Computed values

crystal & system & functional & remark & result \\
\hline
cluster of 5 Ti atoms on freestanding single-layer MoS2 with one S vacancy per 16 top-layer S sites & lowest total energy among the structures sampled, no cluster-surface reaction & r2SCAN+rVV10 & this method missed its lab check; each separated part has a vacancy of its own; rests on an intact structure that is metastable against reacting with the surface; the flat form isn't level & binding energy per atom relative to isolated adatoms (positive = bound) -1.31 eV; ΔE for detaching one adatom to infinite separation on the surface -1.47 eV; splitting energy into 3-atom + 2-atom adsorbed clusters -0.52 eV \\
(101) surface of α-cristobalite SiO2 with a single-silanol density of 4.9 nm⁻² & surface O atom (bonded to H and Si, and to Al of the adsorbate; 0.1 Å below the adsorbate-free surface's top heavy atom) beside the adsorbed product of the step O-H* + AlMe2(OiPr) → O-AlMe(OiPr)* + CH4, surface concentration Γ = 0.61 nm⁻² & r2SCAN on r2SCAN+rVV10 geometries & the product may have lower forms & Bader atomic charge q(O) in the electronic ground state -1.52 e; net Bader charge of the core-ionized oxygen atom, core-hole charge included -1.06 e \\
O-precovered Ru(0001) (0.25 ML, hcp sites, 2×2) & C atom (in C6H5S; bonded to 2 C and S, and to Ru of the surface) of reacted PhSH (split into C6H5S (on O and Ru) and H (on Ru)), surface concentration Γ = 0.99 nm⁻² & r2SCAN ΔSCF on r2SCAN+rVV10 geometries & its lab check passed, but had no case like this; other products may be lower & C 1s core-electron binding energy (CEBE) from EF on a scale anchored to one measured line 284.20 eV \\
gas-phase abstraction Ir(MeCp)(chd) + OH → Ir(cyclo[C(CH2)CHCHCHCH])(chd) + H2O & chd: 1,3-cyclohexadiene & transition-state theory with Eckart tunneling on r2SCAN-D4//ωB97X-D3(BJ) & not checked against measurements & common logarithm of the high-pressure limiting rate coefficient in cm³ molecule⁻¹ s⁻¹ at 100 °C -9.3; common logarithm of the high-pressure limiting rate coefficient in cm³ molecule⁻¹ s⁻¹ at 200 °C -9.4; common logarithm of the high-pressure limiting rate coefficient in cm³ molecule⁻¹ s⁻¹ at 300 °C -9.8; common logarithm of the high-pressure limiting rate coefficient in cm³ molecule⁻¹ s⁻¹ at 400 °C -10.1 \\
amorphous In-Ga-Zn oxide (In:Ga:Zn = 1:4:1) & O atom (bonded to 3 Ga and 1 Zn; 2.79 Å from the defect) at interstitial H (charge +1; as a hydroxyl; nearest metals Ga at 2.3 Å, Zn at 2.5 Å, Ga at 2.5 Å, Ga at 2.5 Å and Zn at 2.8 Å) & HSE06 on r2SCAN geometries & such values missed their lab check; a learned potential made the glass & ¹⁷O QCC (C_Q) 2.76 MHz \\
amorphous InGaZnO4 with a low mass density of 5.24 g cm⁻³ & Zn atom (bonded to 4 O; 3.34 Å from the defect) at an O vacancy (charge 0; the missing O was bonded to 3 In and 1 Zn; nearest metals In at 1.5 Å, In at 2.0 Å, Zn at 2.8 Å, In at 2.8 Å and In at 3.3 Å) & r2SCAN & such values missed their lab check; a learned potential made the glass & ⁶⁷Zn quadrupole coupling constant (C_Q) -22.6 MHz; quadrupole asymmetry parameter η 0.30 \\
gas-phase dissociative ionization e⁻ + Fe(acac) → Fe + acac⁺ (rearranged) + 2 e⁻ & acac: acetylacetonato & B2GP-PLYP-D3(BJ)//ωB97X-D3(BJ) & not checked against measurements; a ground state's spin is unsure & thermochemical reaction threshold ΔE(0 K) 11.78 eV \\
splitting of chemisorbed AlBrI3 into adsorbed AlBrI2 and an iodine adatom on Al-terminated Al3Ta(110) & - & optB88-vdW//rev-vdW-DF2 & this method puts whole depositions too far uphill; a bond is so stretched that an adsorbate may be little more than its pieces & reaction energy E_rxn, non-interacting separate adsorbates -0.70 eV \\